Simulation summary

zinc(II) oxide (ZnO), vacancy-N pair (V_Zn–N_O), charge -2, spin 1/2, about Cs symmetry, nucleus: O with 4 Zn at 1.95 to 2.03 Å, 3.06 Å from the atom with the most spin, mean of 2 alike by DD-PBE0 on HSE06 geometries -> isotropic hyperfine parameter a for ¹⁷O -12.4 MHz, ¹⁷O dipolar hyperfine coupling T (A∥ = a_iso + 2T) -3.26 MHz, ¹⁷O nuclear quadrupole coupling e²Qq/h 0.59 MHz, Voronoi spin population of the atom 0.018 electrons
monoclinic gallia, vacancy-Al pair (V_Ga–Al_Ga), charge -1, spin 1, on the Ga site with 4 O at a mean 1.84 Å and the Ga site with 4 O at a mean 1.84 Å, about C2h symmetry, nucleus: O with 4 Ga at 1.88 to 2.10 Å, 2.73 Å from the atom with the most spin, mean of 4 alike by r²SCAN on HSE06 geometries (remark: in a test radical the isotropic part was over 25% off the all-electron value) -> isotropic hyperfine parameter a for ¹⁷O -2.77 MHz, ¹⁷O dipolar hyperfine coupling T (A∥ = a_iso + 2T) -2.98 MHz
alpha-quartz silicon dioxide, Cu atom occupying a Si lattice site (Cu_Si), charge -2, spin 1/2, about C2 symmetry, nucleus: O with 1 Si at 1.56 Å and 1 Cu at 1.92 Å, 1.92 Å from the atom with the most spin, mean of 2 alike by PBEsol on HSE06 geometries -> isotropic hyperfine parameter a for ¹⁷O -27.2 MHz, ¹⁷O dipolar hyperfine coupling T (A∥ = a_iso + 2T) -10.8 MHz, ¹⁷O nuclear quadrupole coupling e²Qq/h -3.21 MHz, Voronoi spin population of the atom 0.065 electrons
alpha-Al2O3 [R-3c], interstitial H next to interstitial O, charge 0, spin 1/2, about C1 symmetry, nucleus: O with 1 H at 1.00 Å and 2 Al at 1.82 to 1.95 Å, part of the defect, 1.86 Å from the atom with the most spin by DD-PBE0 on HSE06 geometries (remark: this charge is never the stable one) -> isotropic hyperfine parameter a for ¹⁷O -98.3 MHz, ¹⁷O dipolar hyperfine coupling T (A∥ = a_iso + 2T) -65.3 MHz, ¹⁷O nuclear quadrupole coupling e²Qq/h -3.25 MHz, Voronoi spin population of the atom 0.334 electrons
hexagonal lanthanum(III) oxide, oxygen–lanthanum divacancy (V_O–V_La), charge -2, spin 1/2, on the O site with 4 La at a mean 2.39 Å, about Cs symmetry, nucleus: O with 4 La at 2.34 to 2.42 Å, 2.34 Å from the atom with the most spin, mean of 2 alike by DFT-HSE06 -> isotropic hyperfine parameter a for ¹⁷O -3.28 MHz, ¹⁷O dipolar hyperfine coupling T (A∥ = a_iso + 2T) -1.56 MHz, ¹⁷O nuclear quadrupole coupling e²Qq/h -0.53 MHz, asymmetry parameter of the electric-field-gradient (EFG) tensor 0.30, Voronoi spin population of the atom 0.058 electrons, p-projected spin magnetization within the atom's PAW sphere 0.003 electrons
monoclinic HfO2 [P21/c], Co on Hf's site, charge -1, spin 2, about C1 symmetry, nucleus: O with 1 Co at 1.93 Å and 2 Hf at 2.07 to 2.12 Å, 1.93 Å from the atom with the most spin by r²SCAN on HSE06 geometries (remark: in a test radical the isotropic part was over 25% off the all-electron value) -> isotropic hyperfine parameter a for ¹⁷O -20.7 MHz, ¹⁷O dipolar hyperfine coupling T (A∥ = a_iso + 2T) 4.34 MHz
rutile GeO2 [P42/mnm], N on O's site next to a vacancy of O, charge +2, spin 1/2, about C2v symmetry, nucleus: O with 3 Ge at 1.87 to 1.93 Å, 2.77 Å from the atom with the most spin, mean of 4 alike by PBEsol on HSE06 geometries -> isotropic hyperfine parameter a for ¹⁷O -0.51 MHz, ¹⁷O dipolar hyperfine coupling T (A∥ = a_iso + 2T) -3.02 MHz, ¹⁷O nuclear quadrupole coupling e²Qq/h 7.26 MHz, Voronoi spin population of the atom 0.015 electrons
InGaZnO4 [P2/m], Tc on Ga's site, Ga and Zn ordered in rows, charge +2, spin 1, about Cs symmetry, nucleus: O with 1 Tc at 1.94 Å and 3 In at 2.25 to 2.31 Å, 1.94 Å from the atom with the most spin by DD-PBE0 on HSE06 geometries -> isotropic hyperfine parameter a for ¹⁷O -2.19 MHz, ¹⁷O dipolar hyperfine coupling T (A∥ = a_iso + 2T) 4.54 MHz, ¹⁷O nuclear quadrupole coupling e²Qq/h -2.58 MHz, Voronoi spin population of the atom 0.106 electrons
monoclinic zirconium oxide, La atom occupying a Zr lattice site (La_Zr), charge +1, spin 1, about C1 symmetry, nucleus: O with 2 Zr at 2.05 to 2.24 Å, 1 O at 2.29 Å and 1 La at 2.36 Å, with the most spin, mean of 2 alike by DFT-HSE06 (remark: a lower, rearranged state exists) -> isotropic hyperfine parameter a for ¹⁷O -30.3 MHz, ¹⁷O dipolar hyperfine coupling T (A∥ = a_iso + 2T) -40.2 MHz, ¹⁷O nuclear quadrupole coupling e²Qq/h -8.56 MHz, asymmetry parameter of the electric-field-gradient (EFG) tensor 0.18, Voronoi spin population of the atom 0.501 electrons, s-orbital spin population in the atom's PAW sphere 0.011 electrons
MgO [Fm-3m], vacancy of Mg, charge -1, spin 1/2, about C4v symmetry, nucleus: O with 6 Mg at 2.08 to 2.15 Å, 2.93 Å from the atom with the most spin, mean of 4 alike by r²SCAN on HSE06 geometries (remark: HSE06, which gave the structure, may spread the hole too far; in a test radical the isotropic part was over 25% off the all-electron value) -> isotropic hyperfine parameter a for ¹⁷O -3.55 MHz, ¹⁷O dipolar hyperfine coupling T (A∥ = a_iso + 2T) -5.49 MHz
C-type yttrium(III) oxide, N atom occupying an O lattice site (N_O), charge 0, spin 1/2, about C1 symmetry, nucleus: O with 4 Y at 2.25 to 2.34 Å, 2.95 Å from the atom with the most spin by PBEsol on HSE06 geometries -> isotropic hyperfine parameter a for ¹⁷O -2.38 MHz, ¹⁷O dipolar hyperfine coupling T (A∥ = a_iso + 2T) -4.44 MHz, ¹⁷O nuclear quadrupole coupling e²Qq/h -0.49 MHz, Voronoi spin population of the atom 0.027 electrons
beta-silicon nitride [P63/m], P-O pair (P_Si–O_N), charge -1, spin 1/2, on the N site with 3 Si at a mean 1.73 Å, about C1 symmetry, nucleus: O with 2 Si at 1.63 Å, part of the defect, 3.57 Å from the atom with the most spin by DFT-HSE06 (remark: this charge is never the stable one) -> isotropic hyperfine parameter a for ¹⁷O -0.73 MHz, ¹⁷O dipolar hyperfine coupling T (A∥ = a_iso + 2T) -0.20 MHz, ¹⁷O nuclear quadrupole coupling e²Qq/h -5.71 MHz, asymmetry parameter of the electric-field-gradient (EFG) tensor 0.12, Voronoi spin population of the atom 0.001 electrons
4H-silicon carbide, O atom occupying a C lattice site (O_C), 4H polytype, charge +1, spin 1/2, on the hexagonal site of C, about Cs symmetry, nucleus: O with 3 Si at 1.83 to 1.85 Å, part of the defect, 2.6 Å from the atom with the most spin by DFT-HSE06 -> isotropic hyperfine parameter a for ¹⁷O -199 MHz, ¹⁷O dipolar hyperfine coupling T (A∥ = a_iso + 2T) -8.38 MHz, ¹⁷O nuclear quadrupole coupling e²Qq/h 6.13 MHz, asymmetry parameter of the electric-field-gradient (EFG) tensor 0.06, Voronoi spin population of the atom 0.107 electrons, s-orbital spin population in the atom's PAW sphere 0.020 electrons
rutile TiO2 [P42/mnm], Al on Ti's site, charge +1, spin 1, about Cs symmetry, nucleus: O with 2 Ti at 1.90 to 2.01 Å and 1 Al at 1.91 Å, 2.68 Å from the atom with the most spin by r²SCAN on HSE06 geometries (remark: in a test radical the isotropic part was over 25% off the all-electron value) -> isotropic hyperfine parameter a for ¹⁷O -7.59 MHz, ¹⁷O dipolar hyperfine coupling T (A∥ = a_iso + 2T) 2.68 MHz
HZO (HfZrO4) [Pc], oxygen divacancy (V_O–V_O), polar orthorhombic phase, Hf and Zr in alternate (001) planes, charge +1, spin 1/2, on the O site with 1 Hf and 2 Zr at a mean 2.11 Å and the O site with 2 Hf and 2 Zr at a mean 2.19 Å, about C1 symmetry, nucleus: O with 2 Zr at 2.11 to 2.24 Å and 2 Hf at 2.20 to 2.24 Å, 4.54 Å from the atom with the most spin by PBEsol on HSE06 geometries -> isotropic hyperfine parameter a for ¹⁷O -6.83 MHz, ¹⁷O dipolar hyperfine coupling T (A∥ = a_iso + 2T) -3.65 MHz, ¹⁷O nuclear quadrupole coupling e²Qq/h -0.69 MHz, Voronoi spin population of the atom 0.054 electrons
sinoite (disilicon dinitride oxide), vacancy-O pair (V_N–O_N), charge +1, spin 1/2, about C1 symmetry, nucleus: O with 2 Si at 1.62 to 1.65 Å, 3.94 Å from the atom with the most spin by DFT-HSE06 (remark: this charge is never the stable one) -> isotropic hyperfine parameter a for ¹⁷O -30.0 MHz, ¹⁷O dipolar hyperfine coupling T (A∥ = a_iso + 2T) -2.85 MHz, ¹⁷O nuclear quadrupole coupling e²Qq/h -5.57 MHz, asymmetry parameter of the electric-field-gradient (EFG) tensor 0.11, Voronoi spin population of the atom 0.019 electrons, s-orbital spin population in the atom's PAW sphere 0.003 electrons